Simulation summary

With PBEsol, we obtain for substitutional Hg on the Ga site (Hg(Ga)) (site 2 of 3) in MnGa in R-3m, no. 166 (substitution level 1/13) (remark: doubtful) a density of electronic states g(E) within roughly 0.4 eV on either side of the Fermi level of 0.835 states/eV per atom, a spin polarization near E_F of 6.00 %, a net magnetic moment of the simulation cell (spin only) of 24.18 μB and a maximum spin magnetic moment on a single atom of 2.353 μB. Calculations on a neutral Hf-on-Sc antisite defect (Hf(Sc)) in ScHfZr2N4 in P2/m, no. 10 (32 atoms per supercell) with r2SCAN+SOC yield a density of electronic states g(E) within roughly 0.4 eV on either side of the Fermi level of 0.279 states/eV per atom. With r2SCAN+D3(BJ)-ATM, we obtain for Cl substituting for P (4-fold site) in Sr2Pd4P3 in I-4m2 (1 in 15) a density of electronic states g(E) within roughly 0.4 eV on either side of the Fermi level of 0.362 states/eV per atom. Calculations on Cs2Cd2AsBi in P4mm with HSE12 yield a density of electronic states g(E) within roughly 0.4 eV on either side of the Fermi level of 0.033 states/eV per atom. Calculations on Ca3LaGe2 in Pmc21 with HSE06 yield a density of electronic states g(E) within roughly 0.4 eV on either side of the Fermi level of 0.574 states/eV per atom. With PBEsol, we obtain for Sr2Ir3Rh in R-3m, no. 166 a density of electronic states g(E) within roughly 0.4 eV on either side of the Fermi level of 1.024 states/eV per atom. With LDA, we obtain for D0c Pt3Al a density of electronic states g(E) within roughly 0.4 eV on either side of the Fermi level of 0.508 states/eV per atom. Calculations on a neutral Zn-on-Hf antisite in HfZnGa6 in P4/mmm (32-atom cell) with HISS yield a density of electronic states g(E) within roughly 0.4 eV on either side of the Fermi level of 0.310 states/eV per atom. With BEEF-vdW, we obtain for a neutral vacant Ag site (Va(Ag)) in MgY3Ag4 in P4/mmm, no. 123 (32 atoms per supercell) a density of electronic states g(E) within roughly 0.4 eV on either side of the Fermi level of 0.830 states/eV per atom. Calculations on Ti5NbNi6Ag3 in Cm, no. 8 (near pair) with HSE06 yield a density of electronic states g(E) within roughly 0.4 eV on either side of the Fermi level of 0.579 states/eV per atom. With BEEF-vdW, we obtain for substitutional Zr on the Hf site (Zr(Hf)) in Hf2CoAl8 in P4/mmm, no. 123 (substitution level 1/8) a density of electronic states g(E) within roughly 0.4 eV on either side of the Fermi level of 0.378 states/eV per atom. Calculations on CaHf3Pd12 in P4/mmm with TASK yield a density of electronic states g(E) within roughly 0.4 eV on either side of the Fermi level of 0.205 states/eV per atom. Calculations on substitutional Ga on the Si site (Ga(Si)) (site 1 of 3) in TiCo6Si6 in P-31m, no. 162 (substitution level 1/18) with PBEsol yield a density of electronic states g(E) within roughly 0.4 eV on either side of the Fermi level of 0.688 states/eV per atom, a spin polarization near E_F of -0.85 % and a maximum spin magnetic moment on a single atom of 0.266 μB. Calculations on substitutional W on the Nb site (W(Nb)) in NbRu2Al in Fm-3m, no. 225 (substitution level 1/8) with r2SCAN+rVV10 yield a density of electronic states g(E) within roughly 0.4 eV on either side of the Fermi level of 0.234 states/eV per atom. Calculations on YSc2Al in P4/mmm, no. 123 with OFR2 yield a density of electronic states g(E) within roughly 0.4 eV on either side of the Fermi level of 1.242 states/eV per atom. With HSE06, we obtain for substitutional Ca on the La site (Ca(La)) in rhombohedral lanthanum ferrite (Ca doping level: 25%) a density of electronic states g(E) within roughly 0.4 eV on either side of the Fermi level of 0.095 states/eV per atom, a spin polarization near E_F of 100 %, a net magnetic moment of the simulation cell (spin only) of 19 μB and a maximum spin magnetic moment on a single atom of 4.056 μB.